First-principles data

r²SCAN gives tetragonal sodium cobalt oxide (Na3CoO2) [No. 136] (T/K = 300) a κ$_{ph}$ of 2.2 W m-1 K-1, a monoisotopic lattice thermal conductivity of 2.2 W m-1 K-1, a lattice thermal conductivity at a grain size of 100 nm of 1.8 W m-1 K-1, a lattice thermal diffusivity α$_L$ of 1.0 mm²/s, a constant-volume heat capacity of 2.14 MJ/(m³ K) and a heat-capacity-weighted anharmonic phonon linewidth as a percentage of frequency of 4.1.
r²SCAN gives monoclinic Ca$_2$SiO$_4$ [P2$_1$/c] (at 300 kelvin) a κ$_{ph}$ of 3.9 W m-1 K-1, a monoisotopic lattice thermal conductivity of 3.9 W m-1 K-1, a lattice thermal conductivity at a grain size of 100 nm of 3.0 W m-1 K-1, a lattice thermal diffusivity α$_L$ of 1.7 mm²/s, a constant-volume heat capacity of 2.23 MJ/(m³ K) and a heat-capacity-weighted anharmonic phonon linewidth as a percentage of frequency of 2.0.
r²SCAN gives Ti3AlC4 [Pm-3m] (at 600 K) (remark: metallic, and in good metals electrons carry most of the heat; by r2SCAN, their part is 43 W/(m K) at 300 K; the lattice part leaves out scattering by electrons, so may be too high) a κ$_{ph}$ of 12 W m-1 K-1, a monoisotopic lattice thermal conductivity of 12 W m-1 K-1, a lattice thermal conductivity at a grain size of 100 nm of 9.2 W m-1 K-1, a lattice thermal diffusivity α$_L$ of 3.2 mm²/s, a constant-volume heat capacity of 3.75 MJ/(m³ K) and a heat-capacity-weighted anharmonic phonon linewidth as a percentage of frequency of 1.9.
r2SCAN+rVV10 gives trigonal YbI$_2$ [P$\bar{3}$m1] (at 300 kelvin) a κ$_{ph}$ of 1.9 W m-1 K-1, a monoisotopic lattice thermal conductivity of 1.9 W m-1 K-1, a lattice thermal conductivity at a grain size of 100 nm of 1.4 W m-1 K-1, a lattice thermal diffusivity α$_L$ of 1.8 mm²/s, a constant-volume heat capacity of 1.05 MJ/(m³ K) and a heat-capacity-weighted anharmonic phonon linewidth as a percentage of frequency of 2.1.
r2SCAN+rVV10 predicts that Nb3SeBr7 [P3m1] (at 300 K) has a phonon thermal conductivity along the a axis of 5.4 W m-1 K-1, a lattice thermal conductivity along [010] of 5.4 W m-1 K-1 and a κ$_{lat}$ (c axis) of 1.1 W m-1 K-1.
r2SCAN+rVV10 gives trigonal Ca$_2$SrSb$_2$ [P$\bar{3}$m1] (at 600 kelvin) a κ$_{ph}$ of 1.5 W m-1 K-1, a monoisotopic lattice thermal conductivity of 1.5 W m-1 K-1, a lattice thermal conductivity at a grain size of 100 nm of 1.2 W m-1 K-1, a lattice thermal diffusivity α$_L$ of 1.3 mm²/s, a constant-volume heat capacity of 1.14 MJ/(m³ K) and a heat-capacity-weighted anharmonic phonon linewidth as a percentage of frequency of 3.4.
r2SCAN+rVV10 gives trigonal Te (at 300 kelvin) a κ$_{ph}$ of 1.6 W m-1 K-1, a monoisotopic lattice thermal conductivity of 1.6 W m-1 K-1, a lattice thermal conductivity at a grain size of 100 nm of 1.2 W m-1 K-1, a lattice thermal diffusivity α$_L$ of 1.4 mm²/s, a constant-volume heat capacity of 1.19 MJ/(m³ K) and a heat-capacity-weighted anharmonic phonon linewidth as a percentage of frequency of 2.1. In the lab, Te (P3121) shows a thermal conductivity of 2.35 W/(m K) (300 K).
r²SCAN gives monoclinic Sc$_2$Ag$_2$GeO$_6$ [C2/m] (at 300 kelvin) a phonon thermal conductivity along the a axis of 10 W m-1 K-1, a lattice thermal conductivity along [010] of 9.5 W m-1 K-1 and a κ$_{lat}$ (c axis) of 17 W m-1 K-1.
r2SCAN+U+rVV10 gives triclinic FeCs$_4$O$_3$ [P$\bar{1}$] (at 300 kelvin) a phonon thermal conductivity along the a axis of 0.66 W m-1 K-1, a lattice thermal conductivity along [010] of 0.64 W m-1 K-1 and a κ$_{lat}$ (c axis) of 0.55 W m-1 K-1.
r²SCAN gives CuAu-ordered AlGaN$_2$ [P$\bar{4}$m2] (at 600 kelvin) a κ$_{ph}$ of 57 W m-1 K-1, a monoisotopic lattice thermal conductivity of 58 W m-1 K-1, a lattice thermal conductivity at a grain size of 100 nm of 29 W m-1 K-1, a lattice thermal diffusivity α$_L$ of 17 mm²/s, a constant-volume heat capacity of 3.36 MJ/(m³ K) and a heat-capacity-weighted anharmonic phonon linewidth as a percentage of frequency of 0.81.
r²SCAN gives trigonal Li$_2$BaMgP$_2$O$_8$ [P$\bar{3}$] (at 600 kelvin) a κ$_{ph}$ of 1.8 W m-1 K-1, a monoisotopic lattice thermal conductivity of 1.8 W m-1 K-1, a lattice thermal conductivity at a grain size of 100 nm of 1.6 W m-1 K-1, a lattice thermal diffusivity α$_L$ of 0.55 mm²/s, a constant-volume heat capacity of 3.27 MJ/(m³ K) and a heat-capacity-weighted anharmonic phonon linewidth as a percentage of frequency of 7.6.
r²SCAN predicts that monoclinic Sm$_3$SbO$_3$ [C2/m] (at 600 kelvin) has a phonon thermal conductivity along the a axis of 1.2 W m-1 K-1, a lattice thermal conductivity along [010] of 2.0 W m-1 K-1 and a κ$_{lat}$ (c axis) of 1.1 W m-1 K-1.